{"compound": "CoPtAl6", "space_group": "Cm", "method": "r2SCAN meta-GGA", "DOS within ~0.4 eV of E_F [states/eV per atom]": 0.424, "spin polarization P close to the Fermi level [%]": -14.39, "max. atomic spin moment m_s [μB]": 1.605}
{"compound": "trigonal intermetallic Au2Cu3InSn6", "space_group": "P-3m1", "method": "PET-OMat-S (machine-learned potential)", "lowest q = 0 optical phonon frequency ν_opt (minus sign if imaginary) [cm⁻¹]": 32.15}
{"compound": "rhombohedral gallium aluminum arsenide (GaAl6As7)", "space_group": "R3", "system": "selenium incorporated on the arsenic sublattice (site 1 of 3), 1/28 substitution", "method": "r2SCAN meta-GGA", "a-axis lattice constant [angstrom]": 10.63, "c [angstrom]": 9.819, "mean distance between the dopant and its 4 nearest neighbours [angstrom]": 2.559, "volume change per atom [%]": -0.101}
{"compound": "monoclinic thallium hafnium selenide (Tl2HfSe3)", "space_group": "P2_1/m", "system": "free-standing 2D crystal, 2 ML", "method": "r2SCAN+rVV10", "conduction band minimum below the vacuum level [eV]": 3.19}
{"compound": "Pt2NiZn", "space_group": "P4/mmm", "system": "neutral Zn vacancy, 32-atom cell", "method": "r2SCAN meta-GGA", "DOS within ~0.4 eV of E_F [states/eV per atom]": 0.690, "spin polarization P close to the Fermi level [%]": -37.08, "net μ_spin per cell [μB]": 9.652, "max. atomic spin moment m_s [μB]": 0.917}
{"compound": "trigonal potassium chromium osmium oxide (KCrOsO6)", "space_group": "P312", "system": "(11-20) surface, d_slab = 5.1 Å", "method": "DFT-LDA", "remark": "not the ground state; doubtful: it includes the strain energy of another functional's geometry", "surface energy [J/m2]": 0.18}
{"compound": "monoclinic yttrium silver sulfide (YAgS2)", "space_group": "C2", "system": "(100) surface, d_slab = 6.6 Å", "method": "HISS", "IP [eV]": 6.78}
{"compound": "tetragonal nickel silicide (Ni4Si)", "space_group": "I4/m", "system": "(110) surface, d_slab = 15.3 Å", "method": "mBEEF", "remark": "doubtful: it includes the strain energy of another functional's geometry", "surface energy [J/m2]": 2.46}
{"compound": "rhombohedral hafnium zirconium niobium nitride (HfZr2NbN4)", "space_group": "R3m", "system": "(11-20) surface, d_slab = 4.8 Å", "method": "r2SCAN meta-GGA", "mean distance to the closest neighbouring atom [angstrom]": 2.117, "distance between the top and bottom atomic planes of the slab [angstrom]": 3.166, "shortest interatomic distance [angstrom]": 1.969}
{"compound": "triclinic cesium lead selenide (CsPbSe3)", "space_group": "P-1", "method": "PET-OMAD-S (machine-learned potential)", "isotropic shear modulus μ (Hill approximation) [GPa]": 6.71, "Hill-averaged Young's modulus [GPa]": 16.96, "frequency of the highest optical mode at Γ in the computed cell [cm⁻¹]": 244.9, "ν_VRH": 0.264, "polycrystalline longitudinal sound velocity [km s⁻¹]": 1.979, "transverse sound velocity v_t of the polycrystalline aggregate [km s⁻¹]": 1.121}
{"compound": "rhombohedral rubidium chromium selenide (RbCrSe2)", "space_group": "R-3m", "system": "(11-20) surface, d_slab = 3.8 Å", "method": "r2SCAN meta-GGA", "max. atomic spin moment m_s [μB]": 3.101}
{"compound": "scheelite-type BaWO4", "space_group": "I41/a", "system": "Gd substituting for W, 1 in 4", "method": "HSE06 hybrid DFT", "substitution energy [eV]": 6.22}
{"compound": "rhombohedral hafnium niobium molybdenum nitride (Hf3NbMo2N6)", "space_group": "R3", "method": "r2SCAN+SOC", "DOS within ~0.4 eV of E_F [states/eV per atom]": 0.271}
{"compound": "MnFe2CoPt2", "space_group": "P4mm", "system": "(110) surface, 3.7 Å film", "method": "DFT-LDA", "remark": "doubtful: it includes the strain energy of another functional's geometry", "surface energy [J/m2]": 3.06}
{"compound": "CsFeI2Br", "space_group": "C2/m", "method": "DFT (PBEsol)", "calculated density [g/cc]": 4.371, "mean distance to the closest neighbouring atom [angstrom]": 2.744, "a-axis lattice constant [angstrom]": 12.57, "unit cell dimension b [angstrom]": 9.935, "c [angstrom]": 6.381, "lattice parameter β (conventional cell) [degrees]": 94.70}
{"compound": "monoclinic BaH4O2I2", "space_group": "C2/c", "system": "sulfur incorporated on the iodine sublattice, 1/8 substitution", "method": "HSE06 hybrid DFT", "substitution energy [eV]": 2.32}
{"compound": "BaSr2Mg", "space_group": "C2/m", "system": "neutral C interstitial, 32-atom cell, from the pure elements", "method": "DFT (PBEsol)", "ΔE_f [eV]": 1.47}
{"compound": "rhombohedral zinc indium sulfide (Zn2In2S5)", "space_group": "R3m", "system": "free-standing 2D crystal, 1L nanosheet", "method": "rVV10", "energy of cleavage [J/m2]": 0.77}
{"compound": "trigonal intermetallic Y3Au2Ag3", "space_group": "P31m", "system": "neutral yttrium vacancy, pure-element reservoirs, 24-atom supercell", "method": "MACE-MPA-0 (machine-learned potential)", "ΔE_f [eV]": 2.47}
{"compound": "hexagonal intermetallic VWRu6", "space_group": "P-6m2", "method": "r2SCAN+SOC", "DOS within ~0.4 eV of E_F [states/eV per atom]": 1.126}
{"compound": "Heusler VRu2Ga", "system": "neutral ruthenium-on-gallium antisite defect, pure-element reservoirs, 32-atom supercell", "method": "SOGGA", "remark": "doubtful: it includes the strain energy of another functional's geometry", "ΔE_f [eV]": 2.51}
{"compound": "V2CGe", "space_group": "R3m", "method": "HSE06 hybrid DFT", "DOS within ~0.2 eV of E_F [states/eV per atom]": 0.451, "average band velocity magnitude at E_F [10⁵ m/s]": 3.114}
{"compound": "monoclinic intermetallic AuCu7Sn8", "space_group": "P2/m", "system": "indium incorporated on the tin sublattice (site 3 of 3), 1/16 substitution", "method": "r2SCAN meta-GGA", "substitution energy [eV]": -0.16}
{"compound": "monoclinic FrRbK2Br3Cl", "space_group": "Pm", "method": "PET-MAD-S 1.6 (machine-learned potential)", "transverse sound velocity v_t of the polycrystalline aggregate [km s⁻¹]": 1.474, "Debye temperature from elastic constants [K]": 142.5}